DFT results

Compound & Case & Theory & Remark & Result \\
\hline
gaseous ScCl3(AsH3) & name: (arsine)trichloroscandium & ωB97M-V//ωB97X-D3(BJ) & not checked against measurements & vertical IP 11.10 eV; adiabatic ionization potential 9.90 eV; electron affinity at the fixed neutral geometry 0.49 eV; electron affinity (adiabatic) 1.23 eV; vertical detachment energy of the anion 1.75 eV \\
gaseous InMe2(NH3) & name: amminedimethylindium & r²SCAN-D4//ωB97X-D3(BJ) & not checked against measurements & vertical IP 6.06 eV; adiabatic ionization potential 5.11 eV; electron affinity at the fixed neutral geometry 0.31 eV; EA_ad (anion is a loosely bound fragment complex) 0.84 eV; VDE (fragmented anion, loosely held together) 1.57 eV \\
gaseous BH3(OMe2) & name: (dimethyl ether)trihydridoboron & r²SCAN-D4//ωB97X-D3(BJ) & not checked against measurements & vertical IP 10.07 eV; adiabatic ionization potential 8.71 eV \\
gaseous YCl3(AsH3) & name: (arsine)trichloroyttrium & ωB97M-V//ωB97X-D3(BJ) & not checked against measurements; an electronic state is unsure & vertical IP 11.07 eV \\
gaseous IrCp(C2Me2)(CO) & name: (2-butyne)(carbonyl)(cyclopentadienyl)iridium & ωB97M-V//ωB97X-D3(BJ) & not checked against measurements & vertical IP 7.36 eV; adiabatic ionization potential 6.78 eV; adiabatic electron affinity (AEA) for forming the rearranged anion 0.12 eV; vertical photodetachment energy of the anion in its rearranged form 2.20 eV \\
gaseous Ti(NH2)4 & name: tetraamidotitanium & B2GP-PLYP-D3(BJ)//ωB97X-D3(BJ) & not checked against measurements; spin-contaminated & vertical IP 8.93 eV \\
gaseous IrCp(C2H4) & name: (cyclopentadienyl)(ethylene)iridium & PBE0-D3(BJ)//ωB97X-D3(BJ) & not checked against measurements & vertical IP 7.05 eV; adiabatic ionization potential 6.79 eV; electron affinity at the fixed neutral geometry 0.61 eV; electron affinity (adiabatic) 0.86 eV; vertical detachment energy of the anion 1.08 eV \\
gaseous SiCl3(dmp) & name: trichloro(3-dimethylaminopropyl)silane & r²SCAN-D4//ωB97X-D3(BJ) & not checked against measurements & vertical IP 8.29 eV; adiabatic ionization potential 7.45 eV; electron affinity (adiabatic) 0.51 eV; vertical detachment energy of the anion 2.23 eV \\
gaseous CuCl(OH2) & name: aquachlorocopper & CCSD(T)//ωB97X-D3(BJ) & not checked against measurements; an electronic state is unsure & vertical IP 9.55 eV \\
gaseous FeF(CO)2 & name: dicarbonylfluoroiron & ωB97M-V//ωB97X-D3(BJ) & not checked against measurements; a ground state's spin is unsure & vertical IP 8.08 eV; adiabatic ionization potential 7.47 eV \\
gaseous CuCp(py) & name: (cyclopentadienyl)(pyridine)copper & B2GP-PLYP-D3(BJ)//ωB97X-D3(BJ) & not checked against measurements; the double hybrid and the other functionals disagree & vertical IP 7.49 eV; adiabatic ionization potential 7.31 eV \\
gaseous Ta(OEt)2 & name: diethoxotantalum & ωB97M-V//ωB97X-D3(BJ) & not checked against measurements; a ground state's spin is unsure & vertical IP 6.85 eV; electron affinity at the fixed neutral geometry 0.17 eV; electron affinity (adiabatic) 0.29 eV; vertical detachment energy of the anion 0.40 eV \\
gaseous Ru(acac)(CO)2 & name: (acetylacetonato)dicarbonylruthenium & B2GP-PLYP-D3(BJ)//ωB97X-D3(BJ) & not checked against measurements & vertical IP 8.36 eV; adiabatic ionization potential 7.71 eV; electron affinity at the fixed neutral geometry 2.19 eV; electron affinity (adiabatic) 2.39 eV; vertical detachment energy of the anion 2.50 eV \\
gaseous SeS & name: selenium monosulfide & PBE0-D3(BJ)//ωB97X-D3(BJ) & not checked against measurements & vertical IP 9.31 eV; adiabatic ionization potential 9.25 eV; electron affinity at the fixed neutral geometry 1.59 eV; vertical detachment energy of the anion 1.87 eV \\
gaseous CHF2Br & name: bromodifluoromethane & CCSD(T)//ωB97X-D3(BJ) & - & vertical IP 11.44 eV; adiabatic ionization potential 11.03 eV \\
gaseous BCl2(OiPr) & name: dichloro(isopropoxy)borane & B2GP-PLYP-D3(BJ)//ωB97X-D3(BJ) & not checked against measurements & vertical IP 11.25 eV; adiabatic ionization potential 10.39 eV \\